DFT results

GeSi₅ (space group P3m1) | PBEsol | bulk modulus B_0: 90 GPa
TiMoCu₄ (space group F4̄3m) | PET-OMat-S (machine-learned potential) | bulk modulus B_0: 153 GPa
BaPbSn₂O₆ (space group P4/mmm) | PBE | bulk modulus B_0: 139 GPa
Cd₆S₅Se (space group P3m1) | PET-MAD-S 1.6 (machine-learned potential) | bulk modulus B_0: 59 GPa